Computed values

At the optB88-vdW//rev-vdW-DF2 level, the reaction Ni(dmap)2* → Ni(CH3N(CH3)CHCH(CH3)O)(dmap)* + H* on Ni/Si-terminated NiSi(111) precovered with 7.8 Ni per nm² (1.54 nm² cell, dmap: 1-dimethylamino-2-propoxide) (remark: the same calculation in rev-vdW-DF2 missed its lab check on clean surfaces' barriers) shows a forward barrier E_a,fwd, referenced to the adsorbed reactant of 1.70 eV and a transition-state energy referenced to the vapor-phase reactant of -1.77 eV.